First-principles data

Compound	System	Theory	Remark	Solution energy (taking up wurtzite BeO and giving off monoclinic HfO2) [eV per Be]
a free-standing (001) film of 6 cation layers cut from polar orthorhombic (Pca21) HfO2	polar axis c, 1×2 cell, with 2 × (OH⁻ added on the positive face and H⁺ added on the negative face), doped with 1 Be for Hf and 1 O vacancy per 52 Å² cell, dopants in the outermost cation layer at the polarization's positive face	PBEsol on r2SCAN+rVV10 geometries	not checked against measurements; includes a lasting rearrangement of the host	0.835